Calculated properties

## MoSTe, W-on-Mo substitution (W_Mo) (8-fold site) in a sheet, sublattice concentration 1/12
DFT-HSE06 results
remark: doubtful: it includes the strain energy of another functional's geometry
substitution energy: 0.46 eV

## monoclinic LiNb3O8 in Cm, Pb-on-Li substitution (Pb_Li), sublattice concentration 1/4
DFT-r2SCAN results
substitution energy: 3.23 eV

## chalcopyrite CuAlTe2, Mo-on-Cu substitution (Mo_Cu), sublattice concentration 1/8
DFT-r2SCAN results
remark: doubtful: a missing or small moment may come from starting with too little spin, or none
substitution energy: 3.77 eV

## hexagonal Pt2B in P63/mmc, Ta-on-Pt substitution (Ta_Pt), sublattice concentration 1/16
SOGGA11 results
substitution energy: -0.67 eV